{"formula": "OH-terminated α-cristobalite SiO₂(101) with 4.9 single Si-OH groups per nm²", "case": "band of the antisymmetric Mo-Cl stretch of Cl bonded to Mo (one mode per cell) at the reacting site after the step O-MoCl4* + NH3 → O-MoCl3(NH2)* + HCl (earlier: MoCl5 binds at O-H and loses Cl as HCl), cell covering 1.6 square nanometres", "xc": "rev-vdW-DF2", "remark": "such values missed their lab check in r2SCAN+rVV10; the product may have lower forms", "harmonic wavenumber [cm-1]": 406}